{"formula": "VBr3", "sg": "P-1", "xc": "r2SCAN+U+rVV10 fit to orders", "Curie–Weiss temperature ΘCW from exchange parameters fitted to magnetic orderings [K]": 65, "measured": "VBr3 (R-3): Curie-Weiss temperature -20 K"}
{"formula": "rocksalt MnO", "case": "transition: Néel", "xc": "r2SCAN fit to orders", "Curie–Weiss temperature ΘCW from exchange parameters fitted to magnetic orderings [K]": -670, "magnon bandwidth W from a fit to the energies of magnetic configurations [meV]": 43, "magnon velocity from energy mapping [km/s]": 16.4, "measured": "Curie-Weiss temperature -610 K (fcc)"}
{"formula": "RbNiI3", "sg": "P63/mmc", "case": "transition: Néel", "xc": "r2SCAN+rVV10 fit to orders", "Curie–Weiss temperature ΘCW from exchange parameters fitted to magnetic orderings [K]": -126}
{"formula": "VRbCl3", "sg": "P6_3/mmc", "case": "transition: Néel", "xc": "r2SCAN+U+rVV10 fit to orders", "Curie–Weiss temperature ΘCW from exchange parameters fitted to magnetic orderings [K]": -582}